According to rev-vdW-DF2, an ordered monolayer of the carboxylic acid C13H23F3O2 (R-COOH → RCOO* + H*, R = 12,12,12-trifluorododecyl, H* on a surface anion) on uncovered (110) surface of SnO<sub>2</sub> with the rutile structure (surface density 2.33 molecules per nm², 1 in each cell) (remark: sensitive to the slab's thickness) has a n(gauche) for the tail bonds of 0 per cell, a mean number of adsorbate–substrate bonds of 2 per molecule and an avg. bond length, adsorbate O to substrate Sn of 2.18 Å.

At the rev-vdW-DF2 level, an ordered monolayer of the thiol C11H24OS (R-SH → RS* + H*, R = 11-hydroxyundecyl, H* on a surface anion) on adsorbate-free GaN(10-10) (surface density 2.43 molecules per nm², 2 in each cell) shows a n(gauche) for the tail bonds of 0 per cell, a mean number of adsorbate–substrate bonds of 1 per molecule and an avg. bond length, adsorbate S to substrate Ga of 2.29 Å.